Task: estimate the PBE result for perovskite BaSnO₃.
Answer: lattice constant a 4.172 Å, density 6.954 g cm⁻³, mean nearest-neighbour (NN) spacing 2.259 Å and average distance between Ba and its 12 nearest neighbours 2.950 Å
When it is measured, a = 4.119 Å (cubic perovskite, XRD) and the density is 7.24 g/cm³ (cubic, 298 K).